DFT results

Bi$_2$Te$_2$Se (P2$_1$/m, monoclinic) by HISS => computed minimum direct energy gap 1.037 eV; vs experimental value: Bi2Te2Se (R-3m): band gap 0.3 eV
CaGa$_2$SiN$_4$(100) slab (I$\bar{4}$2m, tetragonal), 9.8 Å thick by HISS+SOC => computed minimum direct energy gap 2.099 eV